Calculated properties

dielectric-dependent range-separated hybrid r2SCAN run on Mo-substitutional Nb in freestanding ML 2H-MoS2 (remark: a charge is only barely stable; such values missed their lab check) finished: ε(1+/0) − Ev = 0.13 eV, Ec − ε(1+/0) = 2.62 eV, position of the +1/0 defect transition level relative to E_vac = -6.53 eV
RPBE//rev-vdW-DF2 run on splitting of Al(C2H5)2* into Al(C2H5)* and C2H5* on the Ni2Al3(10-11) surface with aluminum as the outermost layer (remark: this method puts whole depositions too far uphill) finished: reaction energy E_rxn, non-interacting separate adsorbates = -0.80 eV
LAK on r2SCAN geometries run on GaSb (F-43m) with Si on 3.12% of the Sb sites (5.5×10²⁰ cm⁻³), periodic array of neutral dopants, at the undoped r2SCAN+rVV10 lattice, no spin-orbit coupling (remark: not checked against measurements) finished: calculated host bandgap before doping = 0.762 eV
ωB97M-V without VV10//ωB97X-D3(BJ) run on gaseous Co(NH2)(iPr-amd), name: amido(N,N'-diisopropylacetamidinato)cobalt (remark: not checked against measurements) finished: static electronic polarizability (αxx + αyy + αzz)/3 = 23.2 Å^3